DFT results

| crystal | functional | drain-induced barrier lowering (DIBL) of the n-channel transistor [mV/V] | electron mobility μ_e in the channel direction [cm² V⁻¹ s⁻¹] | polar optical phonon scattering rate of channel electrons [per ps] | n-FET subthreshold swing [mV per decade] |
|---|---|---|---|---|---|
| 6H-gallium(III) arsenide | HSE | 44 | 6420 | 3.5 | 67 |